First-principles data

crystal, case, functional, remark, Bader charge of that O [e]
oxygen interstitial (O_i) in amorphous InGaZnO4, "total charge -1, r(O–Ga) = 1.93 Å, r(O–Zn) = 1.96 Å and 2.02 Å", DFT (r2SCAN), a learned potential made the glass, -0.92